First-principles data

second intermediate in the aqueous cleavage of the Ge-Cl bond of Ge(OH)3-Cl by OH⁻, 3 further explicit waters, etchant at 1 mol/L, associative path; at this point: adduct by ωB97M-V/SMD//B3LYP-D4 → Ge-Cl WBO (bond to leaving group) 0.59, intrinsic atomic orbital (IAO) charge on the Ge center 1.60 e, IAO charge on the leaving Cl -0.53 e
gaseous CdI, name: cadmium monoiodide by binary-encounter-Bethe (BEB) theory on Hartree-Fock orbitals with an ωB97M-V threshold (remark: not checked against measurements) → total electron-impact ionization cross section at 10 eV 0.505 Å², total electron-impact ionization cross section at 12 eV 1.87 Å², total electron-impact ionization cross section at 15 eV 3.84 Å², total electron-impact ionization cross section at 20 eV 6.04 Å², total electron-impact ionization cross section at 30 eV 8.52 Å², total electron-impact ionization cross section at 50 eV 9.96 Å²
SiO2 on (110)-oriented Si (structure model 2), Si dangling bond (backed by three Si, a centre of the Pb family) near the interface, at a depth of 1.2 Å in the Si from interface 1 by HSE06 (remark: one site in one model) → net spin magnetic moment in charge state -1 0.00 μ_B, Si–Si bond length, the shortest bond of the Si atom, in charge state -1 2.364 angstrom, IAO charge on the silicon atom (q = -1) -0.37 e
amorphous In-Ga oxide (In:Ga = 1:1), 19 non-hydroxyl O atoms (those within 4 Å of the defect) at an O vacancy holding two H (charge +2; as one H on metal and a hydroxyl; the missing O was bonded to 2 In and 1 Ga; nearest metals Ga at 1.9 Å, In at 2.3 Å, In at 2.3 Å, Ga at 3.6 Å and In at 3.7 Å) by r2SCAN (remark: not checked against measurements; a learned potential made the glass; without the cell's charged background, about 0.2 eV higher per unit of positive charge) → average O 1s XPS binding-energy shift (initial-state approximation, referenced to the same atoms without the defect) 0.21 eV
oxygen vacancy near the a-SiO2/a-InGaZnO4 interface (model 2), interface 2, depth 0.5 Å into a-InGaZnO4, CN(In) = 2, CN(Si) = 1 by HSE06 (remark: one site in one model; a metastable level; the glass itself may hold the carrier; this method missed its lab check) → Et − Ev (+1/0), a-InGaZnO4 1.79 eV, E_CBM(a-InGaZnO4) − ε(+1/0) 0.83 eV, Et − Ev (+1/0), a-SiO2 2.53 eV, E_CBM(a-SiO2) − ε(+1/0) 4.95 eV
H/Si0.5Ge0.5(100)-(2×1) with two H per dimer, one on each atom, surface Si atom (bonded to Si and 2 Ge, and to C of the adsorbate; level with the adsorbate-free surface's top heavy atom) beside reacted C2H4 (turned into C2H5 (with H from the slab, on Si)), surface coverage 0.82 nm⁻² by r²SCAN+rVV10 (remark: one random arrangement of the alloy; other products may be lower) → Si–Si bond length 2.36 angstrom, minimum bond distance r_min(Si–Ge) 2.40 angstrom, longest Si–Ge bond length 2.46 angstrom, Si–C bond length to the adsorbate 1.89 angstrom
amorphous mixed oxide of indium, gallium and zinc in the atomic proportions 5:1:6, O atom (bonded to 3 In and 1 Zn at 1.94 to 2.20 Å), undefected host, quenched structure no. 1 by HSE06 on r²SCAN geometries (remark: such values missed their lab check; a learned potential made the glass) → nuclear quadrupole coupling constant C_Q of ¹⁷O 2.95 MHz
bare C54 TiSi2(001) surface, reaction HfCl4 → HfCl3* + Cl* at a full inhibitor layer of (dimethylamino)trimethylsilane (bound by SiMe3(NMe2) → SiC3H9* + C2H6N*; 1.3 per nm²), A = 1.57 nm², P = 10 Pa by transition-state theory on rev-vdW-DF2//r²SCAN+rVV10 (remark: not checked against measurements; from a constrained structure, not a true saddle; the inhibitors move aside, over an unknown barrier; the slab has a lower form; the top may be a constrained point on the way into the layer; with estimated vibrations) → log10[k(250 °C)/s⁻¹] for the adsorbed precursor state reacting 10.7
Se diffusion along the Σ9 (221)[1-10] symmetric tilt grain boundary in fcc Ag by RPBE (remark: the same calculation in r2SCAN missed its lab check) → segregation energy relative to the most stable site in bulk Ag (negative = favourable) -0.28 eV
amorphous In-Ga-Zn oxide (In:Ga:Zn = 3:1:2), In atom (bonded to 6 O; 2.66 Å from the defect) at an O vacancy (charge 0; the missing O was bonded to 3 In and 1 Zn; nearest metals Zn at 1.5 Å, In at 2.0 Å, In at 2.4 Å, In at 2.7 Å and In at 3.4 Å) by r2SCAN (remark: such values missed their lab check, which had only other elements; a learned potential made the glass; includes a lasting rearrangement of the glass) → ¹¹⁵In C_Q 107 MHz, quadrupole asymmetry parameter η 0.77
an adlayer of C2H4 on Rh(111), 1.01 nm² cell by RPBE//rev-vdW-DF2 (remark: a forced packing, past saturation) → mean energy of adsorption per adsorbed species at 7.0 nm⁻² (more negative = stronger binding, zero = unbound) 0.29 eV, mean energy of adsorption per adsorbed species at 7.9 nm⁻² (more negative = stronger binding, zero = unbound) 0.89 eV
Ni_Al defect at the Σ9 (221)[1-10] symmetric tilt GB in CsCl-type NiAl, solute coverage 1.35 atoms/nm² by r2SCAN (remark: a lower structure may exist) → nearest-neighbour Ni–Ni spacing (minimum) 2.35 angstrom, minimum Ni–Al separation 2.40 angstrom, net atomic charge of the Ni solute from Bader analysis -0.62 e, extra boundary-normal displacement of the grains compared with the clean boundary (positive = expansion) -0.05 angstrom
periodic bulk crystal of CaF2 [Fm-3m], etch reaction CaF2(s) + CH4(g) → CaF(CH3)(g) + HF(g) by r²SCAN+rVV10 → overall energy of reaction per atom etched 7.40 eV
product complex of the gas-phase ligand exchange Rh(C2H4)2(acac) + BH3 → RhH(C2H4)2 + BH2OC(CH3)(CHC(CH3)(O)), singlet; acac: acetylacetonate by PBE0-D3(BJ)//ωB97X-D3(BJ) (remark: not checked against measurements) → enthalpy minus the summed enthalpies of the isolated reactants, all at 298 K -134.3 kJ mol⁻¹
SiF3N(CH3)2* on Co/Si-terminated CoSi(100) by rev-vdW-DF2 → change in zero-point vibrational energy (ZPVE) upon adsorption 0.04 eV, Bader charge on the adsorbate (net) 0.00 e, work function change upon adsorption at one adsorbate per 1.17 nm² -0.48 eV, highest harmonic vibrational frequency of the adsorbate 3033 cm⁻¹
a-Ta2O5 with an OH site density of 4.7 sites/nm², reaction O-H* + RuCpEt(CO)2 → O-RuEt(CO)2* + CpH (RuCpEt(CO)2 = dicarbonyl(cyclopentadienyl)(ethyl)ruthenium), 1.27 nm² periodic slab model by ωB97M-V//r²SCAN+rVV10 (remark: r2SCAN+rVV10 missed its lab check on barriers; one patch of a glass that a learned potential made; the slab has a lower form) → transition-state energy relative to the adsorbed state 1.89 eV, ETS − E(separated reactants) 0.69 eV